Simulation summary

Calculations on a Ga–Pt defect pair (GaSi–PtSi) in Si (silicon) (N↑ − N↓ equivalent to 1 μB at q = 0 and 0 μB at q = -1) with DFT (r2SCAN) (remark: the spin is unsure) yield a mass-weighted displacement ΔQ between charge states 0 and -1 of 2.70 amu^½ Å and a largest atom displacement on changing charge state, 0/-1 of 0.14 Å. With hybrid DFT (HSE06), we obtain for an O vacancy near the interface of amorphous HfO2 on amorphous Al2O3 (0.3 Å into the amorphous Al2O3 from interface 2, at a site bonded to 1 Al + 2 Hf) (remark: one site in one model; the glass itself may hold the carrier; the defect moves or rebonds away from this site; not converged with the cell's size; a lower structure may be missing; this method missed its lab check; includes rebonding) a mass-weighted displacement ΔQ between charge states +2 and 0 of 18.4 amu^½ Å.